Calculated properties

crystal, space group, method, remark, highest zone-center phonon frequency [cm-1]
TiWC, #160, GGA-PBEsol, without LO-TO splitting, 703